formula & symmetry & case & functional & remark & result \\
\hline
surface-fluorinated bixbyite In2O3(111) (F coverage: 3.4 atoms/nm²) & - & reaction In* + 3 F* + 2 H2(g) → In vacancy + InH2F(g) + 2 HF(g) at a top In atom (originally bonded to 3 O and 3 F), in-plane supercell area: 1.78 nm2 & r2SCAN+rVV10 & this method missed its lab check on which materials etch & net reaction energy per atom removed 7.23 eV \\
cubic RuAl (ruthenium monoaluminide) & No. 221 & free-standing (100) nanofilm (thickness 0.75 nm), 5-atomic-layer slab, Al termination on both surfaces, ordered N overlayer adsorbed on the upper one at a coverage of 5.6 atoms/nm², 300 K, current ∥ [011] & PBEsol on rescaled r2SCAN geometries & not checked against measurements & ballistic conductance per unit width G/W 7.10 G₀/nm; specific ballistic conductance Gb/A 0.740 ×10¹⁵ S/m²; ballistic conductance per area normalized to the bulk value 0.540; relative conductivity σ/σ_bulk (constant-τ approximation, same τ for both) 0.537; fraction of the adsorbate-free film's ballistic conductance along the same lattice direction 1.53 \\
H-free amorphous silicon oxycarbide with 9 at.% C (Si42C10O64 model) & - & reaction Si-O + HF → Si-F + H-O of one molecule with one Si-O bond, encounter complex before reaction at one typical 1.63 Å bond, first shell of attacked Si: 4 O, of departing O: 2 Si, angle at O 134° & r2SCAN+rVV10 & the glass is a bond-switching model & distance between the attacked Si and the leaving O 1.64 Å; d(Si–F) between the attacked atom and the F from the molecule 2.89 Å; distance between the attacking molecule's fluorine and the transferring hydrogen 0.96 Å; leaving O–transferred H separation 2.16 Å \\
wurtzite AlN & P63mc & N on Al's site, charge -1, spin 1/2, about Cs symmetry, nucleus: Al with 4 N at 1.87 to 1.95 Å, 2.33 Å from the atom with the most spin, mean of 2 alike & r2SCAN on HSE06 geometries & - & aluminum-27 nuclear quadrupole coupling eQV_zz/h 4.91 MHz; integrated spin magnetization in the atom's Voronoi volume 0.015 electrons \\